DFT results

Compound, Symmetry, Case, Theory, Atomic volume [Å³/atom]
Mo2W5Ta, "Pm, No. 6", -2% biaxial strain parallel to (010), MACE-MPA-0 (machine-learned potential), 15.9